| compound | space group | case | theory | result |
|---|---|---|---|---|
| tetragonal ScGa₂AlN₄ | P4̄2m, no. 111 | Y dopant on a Sc site, 1/4 substitution | PET-OMat-S+D3(BJ) (machine-learned potential) | substitution energy 0.9 eV |
| PtAu4 | R-3m | - | rev-vdW-DF2 | density of states within about 0.4 eV of the Fermi level 0.369 states/eV per atom |
| orthorhombic Cd₃SeTe₂(010) slab | Imm2, no. 44 | film thickness 6.7 Å | HSE06@PBE | ionization energy 5.9 eV |
| SrCa3O4 | C2/m | (010) surface, 6.9 Å film | HSE06@PBE | calculated band gap 3.5 eV |